When Mg2Ge2PSb2As (C2) is calculated with r2SCAN0 (remark: doubtful: it includes the strain energy of another functional's geometry), the mixing enthalpy with respect to C2 Mg2Ge2PAs3 and C2 Mg2Ge2PSb3 is 24.32 meV/atom.